one Pt atom on free-standing pristine monolayer h-BN, at 6% biaxial tension (at the saddle point for penetration through the sheet) was studied in r2SCAN+rVV10, where its distance from the sheet's mid-plane equals 1.23 Å, its Bader charge of Pt equals -0.16 e, its Hirshfeld moment of Pt equals 0.00 μB, its net spin moment equals 0 μB, its shortest Pt-B distance equals 1.98 Å and its shortest Pt-N distance equals 2.06 Å. Within r2SCAN+rVV10, Pb adatom on free-standing monovacancy graphene (one C atom missing) (at its adsorption site) (remark: this method missed its lab check) is found to have a distance from the sheet's mid-plane of 1.88 Å. one Au atom on free-standing pristine monolayer h-BN, at 6% biaxial tension (where it lands) was studied in r2SCAN+rVV10 (remark: this method missed its lab check), where its distance from the sheet's mid-plane equals 2.32 Å. Within r2SCAN+rVV10, a lone Zr atom on free-standing graphene with a six-atom hole made by deleting a single ring (at its adsorption site) (remark: this method missed its lab check) is found to have a distance from the sheet's mid-plane of 0.00 Å.